compound, system, method, remark, transition-state energy (relative to the separated reactants) [eV], activation barrier (from the adsorbed state) [eV], "shift of the transition-state energy by the inhibitor (inhibited less uninhibited surface, each at its best site) [eV]"
amorphous SiO2 with 4.1 OH/nm², "reaction O-H* + Hf(MeCp)2Me(OMe) → O-Hf(MeCp)2Me* + MeOH (Hf(MeCp)2Me(OMe) = methoxo(methyl)bis(methylcyclopentadienyl)hafnium) at a full inhibitor layer of butylphosphonic acid (bound by BuPO3H2 + OH* → PC4H10O3* + H2O; 3.4 per nm²), less one molecule per cell,, 1.45 nm² cell", rev-vdW-DF2//r2SCAN+rVV10, "not checked against measurements; a spectator ligand has slipped on or left its metal; from a constrained structure, not a true saddle; one patch of a glass that a learned potential made; the slab has a lower form", 0.77, 1.61, 1.50